| Crystal | Space group | Theory | Result |
|---|---|---|---|
| BaSrMgSn | F-43m | DFT (r2SCAN) | ωp 1.99 eV; vF,rms 5.28 ×10⁵ m/s; resistivity–mean free path product (ρλ) 72.4 ×10⁻¹⁶ Ω m² |
| intermetallic Ta2MoMn | Pmma, orthorhombic | DFT (r2SCAN) | ωp 5.71 eV; vF,rms 5.55 ×10⁵ m/s; resistivity–mean free path product (ρλ) 9.28 ×10⁻¹⁶ Ω m²; smallest intraband plasma frequency 4.79 eV; maximum plasma frequency 6.32 eV; resistivity–mean free path product along the best axis 7.89 ×10⁻¹⁶ Ω m² |
| Y3Ga2Ge3 | I4cm | DFT (r2SCAN) | ωp 2.86 eV; vF,rms 4.08 ×10⁵ m/s; resistivity–mean free path product (ρλ) 26.2 ×10⁻¹⁶ Ω m²; smallest intraband plasma frequency 2.49 eV; maximum plasma frequency 3.49 eV; resistivity–mean free path product along the best axis 18.4 ×10⁻¹⁶ Ω m² |
| Sc3Mg12Zr | P4/mmm | DFT (r2SCAN) | ωp 3.76 eV; vF,rms 4.44 ×10⁵ m/s; resistivity–mean free path product (ρλ) 17.2 ×10⁻¹⁶ Ω m²; smallest intraband plasma frequency 3.37 eV; maximum plasma frequency 4.43 eV; resistivity–mean free path product along the best axis 14.0 ×10⁻¹⁶ Ω m² |
| intermetallic ScZr2Co3 | P4/mmm, tetragonal | DFT (r2SCAN) | ωp 4.10 eV; vF,rms 4.94 ×10⁵ m/s; resistivity–mean free path product (ρλ) 15.2 ×10⁻¹⁶ Ω m²; smallest intraband plasma frequency 3.65 eV; maximum plasma frequency 4.30 eV; resistivity–mean free path product along the best axis 14.0 ×10⁻¹⁶ Ω m² |
| Ti4ZnSn | Pmmn | DFT (r2SCAN) | ωp 1.54 eV; vF,rms 2.03 ×10⁵ m/s; resistivity–mean free path product (ρλ) 44.3 ×10⁻¹⁶ Ω m²; smallest intraband plasma frequency 1.13 eV; maximum plasma frequency 1.80 eV; resistivity–mean free path product along the best axis 32.5 ×10⁻¹⁶ Ω m² |
| barium platinum germanide Ba2Pt2Ge | C2/c, monoclinic | DFT (r2SCAN) | ωp 2.08 eV; vF,rms 3.07 ×10⁵ m/s; resistivity–mean free path product (ρλ) 38.7 ×10⁻¹⁶ Ω m²; smallest intraband plasma frequency 1.47 eV; maximum plasma frequency 2.75 eV; resistivity–mean free path product along the best axis 24.6 ×10⁻¹⁶ Ω m² |
| nickel tin boride Ni5SnB | P4/mmm, tetragonal | DFT (r2SCAN) | ωp 3.61 eV; vF,rms 2.88 ×10⁵ m/s; resistivity–mean free path product (ρλ) 12.3 ×10⁻¹⁶ Ω m²; spin polarisation of the current -5 % |
| intermetallic NiPtZn | Cm, monoclinic | DFT (r2SCAN) | ωp 4.94 eV; vF,rms 5.05 ×10⁵ m/s; resistivity–mean free path product (ρλ) 12.7 ×10⁻¹⁶ Ω m²; smallest intraband plasma frequency 4.39 eV; maximum plasma frequency 5.44 eV; resistivity–mean free path product along the best axis 12.1 ×10⁻¹⁶ Ω m² |
| intermetallic BaAgAu4Sn2 | R-3m, rhombohedral | DFT (r2SCAN) | ωp 4.26 eV; vF,rms 8.28 ×10⁵ m/s; resistivity–mean free path product (ρλ) 23.3 ×10⁻¹⁶ Ω m²; smallest intraband plasma frequency 1.27 eV; maximum plasma frequency 5.14 eV; resistivity–mean free path product along the best axis 16.2 ×10⁻¹⁶ Ω m² |
| Ni5ZnGa2 | I4/mmm | DFT (r2SCAN) | ωp 5.02 eV; vF,rms 4.67 ×10⁵ m/s; resistivity–mean free path product (ρλ) 9.41 ×10⁻¹⁶ Ω m²; smallest intraband plasma frequency 3.94 eV; maximum plasma frequency 5.49 eV; resistivity–mean free path product along the best axis 7.69 ×10⁻¹⁶ Ω m² |
| intermetallic Sr2Ag4In3 | Cmce, orthorhombic | DFT (r2SCAN) | ωp 4.17 eV; vF,rms 6.47 ×10⁵ m/s; resistivity–mean free path product (ρλ) 19.5 ×10⁻¹⁶ Ω m²; smallest intraband plasma frequency 3.99 eV; maximum plasma frequency 4.37 eV; resistivity–mean free path product along the best axis 17.7 ×10⁻¹⁶ Ω m² |
| intermetallic Sr2Pd4CuGa3 | P-4m2, tetragonal | DFT (r2SCAN) | ωp 4.64 eV; vF,rms 5.82 ×10⁵ m/s; resistivity–mean free path product (ρλ) 13.9 ×10⁻¹⁶ Ω m²; smallest intraband plasma frequency 3.38 eV; maximum plasma frequency 5.16 eV; resistivity–mean free path product along the best axis 11.3 ×10⁻¹⁶ Ω m² |
| intermetallic MgHf12In3 | P4/mmm, tetragonal | DFT (r2SCAN) | ωp 2.60 eV; vF,rms 2.62 ×10⁵ m/s; resistivity–mean free path product (ρλ) 20.8 ×10⁻¹⁶ Ω m²; smallest intraband plasma frequency 2.50 eV; maximum plasma frequency 2.79 eV; resistivity–mean free path product along the best axis 19.4 ×10⁻¹⁶ Ω m² |
| rubidium yttrium zinc fluoride Rb2YZn3F12 | R-3m, rhombohedral | DFT (r2SCAN) | ωp 1.37 eV; vF,rms 2.47 ×10⁵ m/s; resistivity–mean free path product (ρλ) 66.0 ×10⁻¹⁶ Ω m²; smallest intraband plasma frequency 0.08 eV; maximum plasma frequency 1.68 eV; resistivity–mean free path product along the best axis 44.0 ×10⁻¹⁶ Ω m² |
| intermetallic RuRh2Pt2 | Immm, orthorhombic | DFT (r2SCAN) | ωp 7.10 eV; vF,rms 4.67 ×10⁵ m/s; resistivity–mean free path product (ρλ) 5.02 ×10⁻¹⁶ Ω m²; smallest intraband plasma frequency 6.47 eV; maximum plasma frequency 7.75 eV; resistivity–mean free path product along the best axis 4.24 ×10⁻¹⁶ Ω m² |